With r2SCAN, we obtain for a germanium-on-gallium substitution in chalcopyrite copper gallium telluride (25% Ge doping) a lattice constant a of 6.064 Å, a unit-cell parameter c of 12.10 Å, a mean dopant–neighbour distance over the 4 closest atoms of 2.763 Å and a relative change in mean atomic volume of 1.747 %. With PBEsol+DMFT, we obtain for Sc₂MnPt₉ in P4/mmm a maximum long-time d-shell magnetic moment in the paramagnetic phase of 4.000 μB and a highest instantaneous on-site magnetic moment of the d electrons of 4.095 μB. Calculations on I substituting for S (site 3 of 6) in HfTaSnS6 in P3m1 (1 in 24) with r²SCAN+D3(BJ) yield a density of states N(E) averaged over approximately E_F ± 0.4 eV of 0.321 states/eV per atom. With rev-vdW-DF2, we obtain for Hf₄GeC₂P(112̄0) in P6̄m2 (film 8.3 angstroms in thickness) a workfunction of 3.82 eV. Calculations on Al3B5N5P3 in Cm with LDA (remark: doubtful: it includes the strain energy of another functional's geometry) yield a formation enthalpy of -0.74 eV/atom. Calculations on Cu6V2S4TeSe3 in Cm with r2SCAN yield an atomic volume of 21.0 A^3/atom. With HSE06, we obtain for Li₃AcAsP in C2/m an atomic volume of 19.6 A^3/atom. With r2SCAN, we obtain for a barium-on-calcium substitution (4-fold site) in Ca₅Ga₃ in Fmmm (on 1 of 20 sublattice sites) an energy of substitution of 0.38 eV. Calculations on a sheet of Nb2MoSe6 in C2/m (2 layers) with r²SCAN+D3(BJ) yield a density of states N(E) averaged over approximately E_F ± 0.2 eV of 0.278 states/eV per atom. Calculations on CaPd₄Sn₂ in I4/mcm with PET-OMat-S (machine-learned potential) yield a K_0 of 99 GPa. With HISS, we obtain for a neutral aluminum vacancy defect (site 2 of 2) in Ga₄Al₂PAs₅ in R3 (48 atoms/cell) a calculated widest band gap in the vicinity of the Fermi level of 1.086 eV and a max. atomic spin moment m_s of 0.324 μB. Calculations on Cu₂CdSiS₂Se₂(110) in Fmm2 (film 8.3 angstroms in thickness) with r²SCAN+SOC (remark: doubtful: it includes the strain energy of another functional's geometry) yield an E_surf of 0.68 J m⁻². Calculations on a sheet of As2O3 in P21 (2 layers) with r²SCAN+D3(BJ) yield an energy of cleavage of 0.29 J m⁻². Calculations on a neutral Se interstitial in Y8C3Se4O in R-3m (32-atom cell, from the pure elements) with PBEsol yield an E_form of 0.77 eV. Calculations on Sr₃RhN₃ in P6₃/m with HSE06 yield a density of states N(E) averaged over approximately E_F ± 0.4 eV of 0.255 states/eV per atom. Calculations on HfTa₂MoC₃ in R3m with r2SCAN yield an atomic volume of 12.4 A^3/atom.